vacancy-compensated Y-doped HfO2 (monoclinic, P21/c) with 6.25% Y on cation sites and 1.56% vacancies on O sites (epitaxial constraint: polar phase (001), biaxial strain +2%, orientation of lowest energy for this phase, 1 SQS, Hf30Y2O63) was studied in r2SCAN+rVV10 (remark: not checked against measurements), where its calculated E_gap (counting any defect levels) equals 4.0 eV. Al on Si's site next to interstitial O in beta-Si3N4 (space group P63/m) (charge 0, spin 1/2, about C1 symmetry, nucleus: Si with 4 N at 1.70 to 1.78 Å, 2.43 Å from the atom with the most spin) was studied in DD-PBE0 on HSE06 geometries, where its N↑ − N↓ in the atom's Voronoi cell equals 0.001 electrons. Within rev-vdW-DF2, AlH2(CH3)(ads) → AlH(CH3)(ads) + H(ads) on Al-terminated γ-TiAl(110) is found to have an Al–H distance in the transition state, breaking bond of 2.29 Å, a magnitude of the TS imaginary frequency with the slab atoms held fixed of 55 1/cm, a net charge on the adsorbate at the saddle point (Bader partitioning) of -1.32 e and an E_ZPE(TS) − E_ZPE(IS) of -0.01 eV. Within HSE06 ΔSCF on r2SCAN geometries, a Hf dopant on a Ge site in argutite (germanium(IV) oxide) (charge 0, atom: Ge with 6 O at 1.86 to 1.92 Å, 2.9 Å from the defect) (remark: such values missed their lab check) is found to have an EB(Ge 2p) − EB(Ge 2p, perfect crystal) of -0.07 eV. Within optB88-vdW//rev-vdW-DF2, *NH3 → *NH2 + *H on the Co/Si-terminated CoSi2(110) facet (remark: not checked against measurements) is found to have a reaction energy for separately adsorbed reactants and products of -0.24 eV. Sc on Hf's site next to interstitial H in monoclinic HfO2 (space group P21/c) (charge 0, C1 symmetry, local vibrational mode: the 2nd highest of 3, a bend or wag of H across its bond to O) was studied in r2SCAN meta-GGA, where its ¹⁶O → ¹⁸O isotope shift of the harmonic frequency for an O atom 0.98 Å from the defect H atom equals -2.4 1/cm. the gas-phase addition WO2Cl2 + CH3OH → WO(CH3O)(OH)Cl2 was studied in PW6B95-D3(BJ)//ωB97X-D3(BJ) (remark: not checked against measurements), where its enthalpy barrier at 298 K with respect to the free reactants on the singlet potential energy surface equals 35.8 kJ/mol. Within r2SCAN+rVV10 on rescaled rev-vdW-DF2 geometries, Cu in place of one Pd atom in the top plane of the Pd(100) surface (remark: the same calculation in rev-vdW-DF2 missed its lab check on pure metals) is found to have a formation energy of substitutional Cu on the Pd site (referenced to the elemental solids) of -0.12 eV and a ΔE_seg (this site minus the equivalent site at 3.9 Å depth) of 0.16 eV. The reaction O(surface) + F2(g) → 2 F(surface) + 1/2 O2(g) on initially bare α-Al2O3(0001), after replacing 5.1 O per nm² by 2 F each (1.37 nm² cell) was studied in RPBE//r2SCAN+rVV10 (remark: not checked against measurements), where its integral reaction energy at this coverage, averaged from zero coverage equals -5.31 eV. The reaction HfCp(NMe2)3 → C11H22HfN3* + H* (by C-H scission; HfCp(NMe2)3 = (cyclopentadienyl)tris(dimethylamido)hafnium) at a full inhibitor layer of ethanol (bound by EtOH → C2H5O* + ½ H2; 6.7 per nm²), less one molecule per cell, on bare W(110) (1.48 nm² cell, gas at 10 Pa) was studied in transition-state theory on optB88-vdW//r2SCAN+rVV10 (remark: not checked against measurements; a product has no bond to the surface, and might desorb; the inhibitors move aside, over an unknown barrier; the reference layer relaxed to a lower form; with estimated vibrations), where its decadic logarithm of the reverse reaction rate constant, k in s⁻¹, at 250 °C equals 1.9. Within r2SCAN-D4/SMD//B3LYP-D4, aqueous-phase In–O bond breaking by the OH⁻ anion in indium silicate modeled by the In(OH)2(H2O)-OSi(OH)3 cluster (with 3 extra water molecules treated explicitly, 1 mol L⁻¹ etchant, via hydrolysis) (remark: this method missed its lab check; the change with temperature is unreliable; the metal has fewer neighbors than in many solids, so may react far more easily than its film; the metal may hold too few waters; ωB97M-V's barriers on metals are below measured ones; forms with a further bridge, which can be much lower, were left out) is found to have a lg(k/s⁻¹) per bond from Eyring theory at 80 °C and c(etchant) = 1 mol/L of 9.1. Within binary-encounter-Bethe (BEB) theory on Hartree-Fock orbitals with an ωB97M-V threshold, gaseous MnI(CO)4 (name: tetracarbonyliodomanganese) (remark: not checked against measurements; its ionization threshold is unsure; Hartree-Fock's electronic state may differ from DFT's) is found to have an electron-impact total ionization cross section (TICS) at 70 eV of 17.2 Å², an electron-impact total ionization cross section (TICS) at 100 eV of 17.3 Å², an electron-impact total ionization cross section (TICS) at 200 eV of 14.6 Å², an electron-impact total ionization cross section (TICS) at 500 eV of 9.07 Å² and an electron-impact total ionization cross section (TICS) at 1000 eV of 5.65 Å². The band of the rock of CH3 bonded to Si (the highest in wavenumber of 3 such; 2 modes per cell) at the reacting site after the step O-H* + O-SiMe2(NMe2)* → (O)2SiMe2* + HNMe2 (earlier: SiMe2(NMe2)2 binds at O-H and loses NMe2 as HNMe2) on amorphous SiO2 surface with 4.1 OH groups per nm² (1.5 nm² surface cell) was studied in r2SCAN+rVV10 (remark: such values missed their lab check in r2SCAN+rVV10; one small patch, and a learned potential made the glass; the product may have lower forms), where its harmonic vibrational frequency of the band's lowest mode equals 872 1/cm and its harmonic wavenumber of the highest mode in the band equals 877 1/cm. layered hexagonal (held flat) AlN with Zn on 8.33% of the cation sites and Si on 8.33% of the cation sites (clamped to the wurtzite phase's (0001) plane at 0% biaxial strain, one quasi-random Al40Zn4Si4N48 cell) was studied in DFT (PBEsol) (remark: not checked against measurements), where its energy above the wurtzite film equals 415.5 meV per formula unit. Within B2GP-PLYP-D3(BJ)//ωB97X-D3(BJ), the gas-phase dissociative electron attachment e⁻ + TiCl2(NMe2)2 → TiCl(NMe2)2 + Cl⁻ (remark: not checked against measurements) is found to have a thermochemical reaction threshold ΔE(0 K) of 1.25 eV. gaseous Zn(SH) (name: (sulfanyl)zinc) was studied in ωB97X-D3(BJ), where its Hirshfeld atomic charge of Zn equals 0.26 e, its Hirshfeld charge on the SH ligand equals -0.26 e, its unpaired spin population on zinc from Hirshfeld analysis equals 0.80 and its Hirshfeld spin population on the sulfanyl ligand equals 0.20.